DFT results

Gd-substituted wurtzite Al0.83Sc0.17N (8.33% cation-site substitution), σ = 0, monodomain, single SQS configuration, Al36Sc8Gd4N48; LDA (remark: the same calculation in r2SCAN+rVV10 missed its lab check); d33: 16.8 pm/V; d31: -6.5 pm/V; d15: -3.8 pm/V; clamped-film piezoelectric coefficient d33,f along c: 9.68 pm/V
wurtzite ZnO with Be on 50% of the cation sites, stress-free, one quasi-random Zn24Be24O48 cell, single domain; LDA (remark: the same calculation in r2SCAN+rVV10 missed its lab check; functionals disagree widely); d33: 4.8 pm/V; clamped-film piezoelectric coefficient d33,f along c: 2.73 pm/V
Be-Si co-doped wurtzite GaN with 12.5% Be and 12.5% Si on the cation sites, σ = 0, monodomain, single SQS configuration, Ga36Be6Si6N48; r2SCAN+rVV10 (remark: this method missed its lab check); d33: 1.9 pm/V; d31: -1.1 pm/V; d15: -2.4 pm/V; clamped-film piezoelectric coefficient d33,f along c: 1.36 pm/V
iron-doped Hf0.5Zr0.5O2 in the polar Pca2_1 phase, Fe on 12.5% of cation sites with compensating V_O on 3.12% of O sites, zero external stress, one Hf14Zr14Fe4O62 SQS supercell, one domain, index 1 for the long axis and 3 for the polar axis, pointing along P relative to fluorite; r2SCAN+rVV10 (remark: not checked against measurements); d33: -2.1 pm/V; d31: -4.0 pm/V; d32: -2.4 pm/V; d15: -3.2 pm/V; d24: 5.7 pm/V; clamped-film piezoelectric coefficient d33,f along c: -3.80 pm/V
wurtzite GaN with Mg on 25% of the cation sites and Ta on 12.5% of the cation sites, stress-free, one quasi-random Ga30Mg12Ta6N48 cell, single domain; PBEsol (remark: the same calculation in r2SCAN+rVV10 missed its lab check); d33: 7.5 pm/V; d31: -3.0 pm/V; d15: -3.6 pm/V; clamped-film piezoelectric coefficient d33,f along c: 5.08 pm/V
polar orthorhombic (Pca21) Hf0.5Zr0.5O2 with Y on 3.12% of the cation sites, Sc on 3.12% of the cation sites and compensating vacancies on 1.56% of the O sites, stress-free, one quasi-random Hf15Zr15YScO63 cell, single domain, axis 1 the long one and 3 along the polarization as counted from fluorite; HSE06 (remark: not checked against measurements); d33: -1.4 pm/V; d31: -3.5 pm/V; d32: -1.8 pm/V; d15: -3.3 pm/V; d24: 6.7 pm/V; clamped-film piezoelectric coefficient d33,f along c: -2.92 pm/V
La-substituted wurtzite Al0.67Sc0.33N (2.08% cation-site substitution), σ = 0, monodomain, single SQS configuration, Al31Sc16LaN48; r2SCAN (remark: the same calculation in r2SCAN+rVV10 missed its lab check); d33: 20.9 pm/V; d31: -7.6 pm/V; d15: -3.0 pm/V; clamped-film piezoelectric coefficient d33,f along c: 11.64 pm/V
Lu/Ta co-substituted Pca2₁ HfO2 (Lu on 6.25% of cation sites, Ta on 6.25% of cation sites), zero external stress, one Hf28Lu2Ta2O64 SQS supercell, one domain, index 1 for the long axis and 3 for the polar axis, pointing along P relative to fluorite; PBEsol (remark: not checked against measurements); d33: -2.0 pm/V; d31: -2.9 pm/V; d32: -1.8 pm/V; d15: -2.5 pm/V; d24: 7.9 pm/V; clamped-film piezoelectric coefficient d33,f along c: -3.46 pm/V
Pca21-phase Hf0.5Zr0.5O2 with silicon on 3.12% of its cation sites and charge-uncompensated vacancies on 3.12% of its O sites, zero external stress, one Zr16Hf15SiO62 SQS supercell, one domain, index 1 for the long axis and 3 for the polar axis, pointing along P relative to fluorite; r2SCAN (remark: not checked against measurements); d33: -1.0 pm/V; d31: -3.8 pm/V; d32: -3.3 pm/V; d15: -3.1 pm/V; d24: 7.0 pm/V; clamped-film piezoelectric coefficient d33,f along c: -3.08 pm/V
polar orthorhombic (Pca21) Hf0.5Zr0.5O2 with Eu on 18.8% of the cation sites and compensating vacancies on 4.69% of the O sites, stress-free, one quasi-random Hf13Zr13Eu6O61 cell, single domain, axis 1 the long one and 3 along the polarization as counted from fluorite; PBEsol (remark: not checked against measurements; the polar phase is strongly distorted; a more distorted form of the stress-free polar phase is lower); d33: -1.6 pm/V; d31: 3.5 pm/V; d32: -1.8 pm/V; d15: 1.5 pm/V; d24: 11.9 pm/V; clamped-film piezoelectric coefficient d33,f along c: -1.26 pm/V
Ge-doped polar orthorhombic Hf0.25Zr0.75O2 (Pca2₁) with Ge on 6.25% of cation sites, zero external stress, one Zr23Hf7Ge2O64 SQS supercell, one domain, index 1 for the long axis and 3 for the polar axis, pointing along P relative to fluorite; LDA (remark: not checked against measurements); d33: -3.0 pm/V; d31: -2.9 pm/V; d32: -2.6 pm/V; d15: -3.6 pm/V; d24: 12.2 pm/V; clamped-film piezoelectric coefficient d33,f along c: -4.79 pm/V
Ge-doped polar orthorhombic Hf0.5Zr0.5O2 (Pca2₁) with Ge on 3.12% of cation sites, zero external stress, one Zr16Hf15GeO64 SQS supercell, one domain, index 1 for the long axis and 3 for the polar axis, pointing along P relative to fluorite; LDA (remark: not checked against measurements); d33: -2.9 pm/V; d31: -1.8 pm/V; d32: -2.3 pm/V; d15: -2.3 pm/V; d24: 9.1 pm/V; clamped-film piezoelectric coefficient d33,f along c: -4.30 pm/V
In/Ta co-substituted Pca2₁ Hf0.5Zr0.5O2 (In on 3.12% of cation sites, Ta on 3.12% of cation sites), zero external stress, one Hf15Zr15InTaO64 SQS supercell, one domain, index 1 for the long axis and 3 for the polar axis, pointing along P relative to fluorite; HSE06 (remark: not checked against measurements); d33: -1.7 pm/V; d31: -5.0 pm/V; d32: -1.7 pm/V; d15: -4.1 pm/V; d24: 6.1 pm/V; clamped-film piezoelectric coefficient d33,f along c: -3.47 pm/V
Dy-substituted wurtzite GaN (8.33% cation-site substitution), σ = 0, monodomain, single SQS configuration, Ga44Dy4N48; r2SCAN (remark: the same calculation in r2SCAN+rVV10 missed its lab check); d33: 4.3 pm/V; d31: -2.0 pm/V; d15: -3.3 pm/V; clamped-film piezoelectric coefficient d33,f along c: 3.01 pm/V
polar orthorhombic (Pca21) ZrO2 with Sb on 6.25% of the cation sites and compensating vacancies on 1.56% of the O sites, stress-free, one quasi-random Zr30Sb2O63 cell, single domain, axis 1 the long one and 3 along the polarization as counted from fluorite; LDA (remark: not checked against measurements); d33: -3.1 pm/V; d31: -0.9 pm/V; d32: -3.1 pm/V; d15: -2.4 pm/V; d24: 8.9 pm/V; clamped-film piezoelectric coefficient d33,f along c: -4.49 pm/V
Lu-substituted wurtzite Al0.75Sc0.25N (4.17% cation-site substitution), σ = 0, monodomain, single SQS configuration, Al34Sc12Lu2N48; r2SCAN (remark: the same calculation in r2SCAN+rVV10 missed its lab check); d33: 15.1 pm/V; d31: -5.7 pm/V; d15: -2.6 pm/V; clamped-film piezoelectric coefficient d33,f along c: 9.09 pm/V